[r²SCAN+rVV10] clean Si(001)-(2×1) terraces separated by rebonded SB steps, reaction SiH3CH3(g) → SiH2CH3* + H* (dissociative adsorption) at the two atoms of the upper terrace's last dimer (bare Si and bare Si), surface cell area 4.73 nm² (remark: the steps were kept buckled, though a level form with spins is lower in some methods): Si-Si distance at the transition state (a bond that the reaction forms) = 2.88 Å, H-Si distance at the transition state (a bond that the reaction forms) = 1.60 Å, Si-H distance at the transition state (a bond that the reaction breaks) = 1.72 Å, lower bound on the transition state's imaginary frequency = 141 cm-1